## interstitial C near the interface of SiO2 on 4H-SiC(1-100), 0.9 Å into the 4H-SiC from interface 1, bonded to 3 C at charge +2, bonded to 3 C + 1 Si at charge -2
r²SCAN results
remark: one site in one model; one charge is only metastable; includes a wider rearrangement of the stack; the defect moves or rebonds away from this site; the same calculation in HSE06 missed its lab check
-1/-2 CTL referenced to the 4H-SiC VBM: 3.02 eV